Computed values

| Formula | Space group | measured | Method | Formation energy [eV per atom] |
|---|---|---|---|---|
| cubic potassium silicofluoride | - | formation enthalpy -2956 kJ/mol (298 K) | r2SCAN+rVV10 | -3.46 |
| BeCaGe | P-6m2 | - | DFT-r2SCAN | -0.48 |
| BiBa2I | R-3m | - | r2SCAN+rVV10 | -1.58 |
| α-soda ash | - | Na2CO3 (C2/m): formation enthalpy -1131 kJ/mol, or -1.954 eV/atom (298 K) | DFT-HSE06 | -1.77 |
| yttrium oxide bromide | P4/nmm | - | r2SCAN+D4 | -3.26 |
| rubidium lead triiodide | Cmcm | - | r2SCAN+rVV10 | -1.15 |
| FeOCl-type hafnium chloronitride | - | - | r2SCAN+D4 | -2.16 |
| Bi2LaLi3 | P-3m1 | - | DFT-r2SCAN | -0.89 |
| magnesium fluorozirconate | Fm-3m | - | DFT-r2SCAN | -3.97 |
| LuNaO2 | R-3m | - | DFT-r2SCAN | -3.06 |
| cubic cesium lead tribromide | Pm-3m | - | r2SCAN+rVV10 | -1.46 |
| KCaP | P4/nmm | - | DFT-r2SCAN | -0.97 |